formula	space group	case	method	remark	result
Mg2YCu2Ge2	R-3m	Sb replacing Ge (SbGe), on 1 of 8 sublattice sites	PET-OMAD-S (machine-learned potential)	-	substitution energy E_sub 0.49 eV
MgAg2MnO4	P2/m	neutral Ag vacancy (site 1 of 2), 32-atom cell, from the pure elements	r2SCAN	-	ΔEf 2.00 eV
RaAg2SnSe4	I222	(100) surface plane, d_slab = 10.5 Å	PBEsol	doubtful: the cells may differ in a second way, such as a distortion that only some of them made, so their differences needn't come from the stated change	IP 4.99 eV
Ba2FeWO6 double perovskite	Fm-3m	Bi replacing Fe (BiFe), on 1 of 4 sublattice sites	TM	-	electronic DOS in a window of about ±0.4 eV centered on the Fermi energy 0.166 states/eV per atom; spin polarization near the Fermi level -98.71 %; cell spin magnetic moment 11 Bohr magnetons; largest atomic spin magnetic moment 3.538 Bohr magnetons